Simulation summary

* ordered MoS₀.₅Se₀.₂₅Te₁.₂₅ (P3m1): rev-vdW-DF2 formation energy -0.45 eV per atom
* HfWGa₆ (C2/m): SevenNet-l3i5 (machine-learned potential) formation energy -0.15 eV per atom
* NbP₄ (P4/mmm): PW91 formation energy -0.29 eV per atom
* AuAg₃ (Cmmm): PET-OMat-S (machine-learned potential) formation energy -0.04 eV per atom
* ordered Sn₀.₅Si₀.₅C (P4̄m2): GGA-PBE formation energy 0.35 eV per atom
* 27R-SiC: GGA-PBEsol formation energy -0.27 eV per atom; vs measured: SiC (phase not stated): formation enthalpy -15 kcal/mol (298 K)
* TaNbSi2C4 (P3m1), P3m1 order with 10% unlike pairs: GGA-PBEsol formation energy 0.04 eV per atom
* PdNi (R3̄m): GGA-PBEsol (remark: doubtful: it includes the strain energy of another functional's geometry) formation energy 0.09 eV per atom